## gas-phase reaction Rh(acac)3 → Rh(acac)2 + acac, acac: acetylacetonate
a collision-limit estimate on PBE0-D3(BJ) with Lindemann falloff results
remark: not checked against measurements
common logarithm of an upper bound to k in s⁻¹ at 300 °C, N2 bath gas at 100 Pa: -2.9

## the aqueous equilibrium [Co(H2O)6]²⁺ + C3H6NO2⁻ ⇌ [Co(C3H6NO2)(H2O)4]⁺ + 2 H2O, ligand, in any protonation state: β-alaninate
LC-ωPBE-D3(BJ)/SMD//B3LYP-D4 with no outer waters results
remark: the same calculation in ωB97M-V/SMD missed its lab check; the method's mean absolute error on like measurements is 8.8 log units
log K for binding at 25 °C: 14.4

## the aqueous cleavage of the Si-N bond of Si(OH)3-NH2 (a cluster model of silicon nitride) by NH2O⁻, 3 further explicit waters, etchant at 1 mol/L, associative path
ωB97M-V/SMD//B3LYP-D4 results
remark: this method missed its lab check; ωB97M-V's Si-N barriers are far below those from measured etch rates
maximum Gibbs energy rise from the reactants or any minimum to a later transition state at 25 °C: 44.7 kJ/mol
log10 of the Eyring rate constant per bond (s⁻¹) at 25 °C and 1 M etchant: 5.0
log_10 of the per-bond second-order Eyring rate constant (M⁻¹ s⁻¹) at 25 °C in the dilute limit: 8.7

## gaseous SrF, name: strontium monofluoride
ωB97X-D3(BJ) results
r(Sr-F): 2.100 Å

## bare (-111) surface of monoclinic HfO2, ligand transfer O* + SOCl2 → O-SOCl* + Cl*, which hands Cl to a top Hf atom (originally bonded to 6 O), 1.31 nm² cell
ωB97M-V//r2SCAN+rVV10 results
remark: not checked against measurements; the ligand ends on another atom
ΔE from the separated reactants to the product: -3.48 eV

## amorphous Ta2O5 surface with an OH density of 4.7 nm⁻², MoCl5 adsorbed on a full inhibitor layer of butylphosphonic acid (bound by BuPO3H2 + OH* → PC4H10O3* + H2O; 4.7 per nm²), less one molecule per cell,, 1.27 nm² cell
r2SCAN+rVV10 results
remark: not checked against measurements; includes a rearrangement of the surface; one patch of a glass that a learned potential made; the reference layer relaxed to a lower form; the slab has a lower form
adsorption energy for molecular (undissociated) adsorption, negative if favorable: -1.28 eV

## CrO2Cl2 + H2O → CrO(OH)2Cl2 (addition, gas phase)
ωB97X-D3(BJ) results
atomic charge of Cr in the first reactant from Hirshfeld population analysis: 0.70 e
separation between the H and O atoms of the second reactant's reacting bond: 0.96 Å
MBO of the reacting H–O bond in reactant 2: 1.00

## bare Ru(0001) surface, reaction Ti(NMe2)4 → Ti(NMe2)3* + NMe2* (Ti(NMe2)4 = tetrakis(dimethylamido)titanium) at a full inhibitor layer of (dimethylamino)trimethylsilane (bound by SiMe3(NMe2) → SiC5H14N* + ½ H2; 1.9 per nm²), 1.57 nm² cell
r2SCAN+rVV10 results
remark: not checked against measurements; the inhibitors move aside, over an unknown barrier
energy of the adsorbed products relative to the separated reactants: -0.30 eV

## monoclinic IGZO (P2/m), zinc on the indium site, Ga and Zn ordered in rows, charge +1, spin 1, on the In site with 6 O at a mean 2.19 Å, about Cs symmetry, nucleus: Zn with 6 O at 2.05 to 2.24 Å, part of the defect, 2.09 Å from the atom with the most spin
HSE06 results
remark: the isotropic part lacks core polarization
⁶⁷Zn HFC tensor eigenvalue of least magnitude: -43.7 MHz
⁶⁷Zn HFC tensor eigenvalue of intermediate magnitude: -46.7 MHz
⁶⁷Zn principal hyperfine coupling constant (largest in magnitude): -55.7 MHz

## aqueous-phase Ge–Si bond scission by HF2⁻ in the Ge(OSiH3)3-SiH3 model cluster for SiGe under native oxide, 3 further explicit waters, etchant at 1 mol/L, associative path
PBE0-D3(BJ)/SMD//B3LYP-D4 results
remark: this method missed its lab check
Gibbs energy ΔG of the post-reactive complex relative to the reactants at infinite separation (25 °C): -1.5 kJ/mol

## interstitial hydrogen in amorphous Ga2O3, 180-atom sample no. 2
DD-PBE0 results
remark: a learned potential made the glass; the activation energy is too high, to judge by measurements
activation energy for long-range migration out of the deepest trap site, charge +1: 1.24 eV

## bare W(110), C atom (bonded to 2 C and N, and to W of the surface) of intact adsorbed aniline, coverage 0.88 per nm²
r2SCAN+rVV10 results
length of the shortest carbon–carbon bond: 1.43 Å
length of the longest carbon–carbon bond: 1.46 Å
d(C–N): 1.45 Å
C(adsorbate)-W(surface) bond distance: 2.48 Å
perpendicular height above the outermost heavy atom of the adsorbate-free substrate: 2.1 Å

## Cl incorporated on the Ti sublattice where C54-type TiSi2(001) coherently joins O-terminated low-quartz SiO2(0001), substituting for Ti on the interface plane, one solute atom per 0.59 nm², matched at 1:1 surface cells, rotated by 0.1°, SiO2 strained by -2.9% and -3.4%, with a the shortest axis and c the longest
r2SCAN results
remark: not checked against measurements; an idealized interface, with no sites tried inside the SiO2; may not be fully relaxed; the solute relaxes over 1 Å off that site
segregation energy E_seg (zero: solute substituting in bulk TiSi2, negative: bound): -3.70 eV

## *H2O → *OH + *H over Mo(110)
RPBE//rev-vdW-DF2 results
activation energy from the adsorbed reactant: 0.54 eV
Ea,app (from the gas-phase reactant): 0.25 eV

## clean TiN(100) surface, reaction MoO2Cl2 → MoO2Cl* + Cl* at a full inhibitor layer of butylamine (bound by BuNH2 → C4H10N* + ½ H2; 5.6 per nm²), 1.78 nm² cell, gas at 10 Pa
transition-state theory on optB88-vdW//r2SCAN+rVV10 results
remark: not checked against measurements; from a constrained structure, not a true saddle; the inhibitors move aside, over an unknown barrier; the rate leaves out the wait in a deeper state, so may be far too fast; the top may be a constrained point on the way into the layer; with estimated vibrations
log10(net TOF / s⁻¹) at 250 °C, without competing reactions: -0.6
log10(net TOF / s⁻¹) at 400 °C, without competing reactions: -0.6
log10(net TOF / s⁻¹) at 550 °C, without competing reactions: -0.5

## Si(100)-p(2×2) + 13.5 H/nm², adsorbed on the bare buckled-dimer surface, 1.18 nm² cell
r2SCAN+rVV10 results
remark: a rebuilt layer, which a real surface needn't reach; this method missed its lab check on level shifts
Ev of the slab relative to E_vac: -5.29 eV
absolute conduction band edge energy of the slab (vacuum scale): -3.69 eV

## amorphous In-Ga oxide (In:Ga = 1:1), Ga atom (bonded to 4 O; 2.74 Å from the defect) at interstitial H (charge -1; as H on metal; nearest metals In at 1.8 Å, Ga at 2.7 Å, In at 2.8 Å, Ga at 2.9 Å and Ga at 3.1 Å)
LAK on r2SCAN geometries results
remark: such values missed their lab check; a learned potential made the glass; usually not the lowest form at this charge
C_Q (e²qQ/h) of ⁷¹Ga: -17.8 MHz

## *CH3 → *CH2 + *H over Rh(111)
harmonic transition-state theory on RPBE//rev-vdW-DF2 results
log10 k_fwd (s⁻¹) at 200 °C: 9.2
log10 k_fwd (s⁻¹) at 300 °C: 9.9
log10 k_fwd (s⁻¹) at 400 °C: 10.4
log10(k_rev/s⁻¹) at 300 °C, per site at unit coverages: 7.9

## isolated neutral Sc–Ba diatomic system, lowest electronic state found, relative to the separate atoms
scalar-relativistic ωB97M-V results
remark: not checked against measurements
V(r = 1.2 Å): 84.68 eV
V(r = 1.3 Å): 58.79 eV
V(r = 1.4 Å): 41.54 eV
V(r = 1.5 Å): 29.01 eV
V(r = 1.6 Å): 20.32 eV
V(r = 1.8 Å): 9.909 eV

## layered hexagonal (held flat) Al0.83Sc0.17N with compensating vacancies on 4.17% of the cation sites and compensating vacancies on 4.17% of the N sites, stress-free, one quasi-random Al38Sc8N46 cell
PBEsol results
lattice constant a: 3.373 Å
c lattice parameter: 4.219 Å

## gaseous BHCl2, name: dichloroborane
B2GP-PLYP-D3(BJ)//ωB97X-D3(BJ) results
remark: not checked against measurements
adiabatic electron affinity Eea: 0.18 eV
negative-ion vertical detachment energy: 1.19 eV

## the reaction C2H6* → 2 CH3* on Ir(111)
RPBE//rev-vdW-DF2 results
remark: not checked against measurements
surface reaction energy ΔE, each adsorbate in its own cell: 0.32 eV

## the gas-phase dissociative electron attachment e⁻ + RuBr3 → RuBr2⁻ + Br
r2SCAN-D4//ωB97X-D3(BJ) results
remark: not checked against measurements
0 K thermochemical threshold energy: -0.19 eV

## complexation equilibrium [Fe(H2O)6]²⁺ + C2H2N3⁻ ⇌ [Fe(C2H2N3)(H2O)5]⁺ + H2O in water, ligand, in any protonation state: 1,2,4-triazole
LC-ωPBE-D3(BJ)/SMD//B3LYP-D4 with no outer waters results
remark: the same calculation in ωB97M-V/SMD missed its lab check; the method's mean absolute error on like measurements is 8.8 log units
log K for binding at 25 °C: 9.5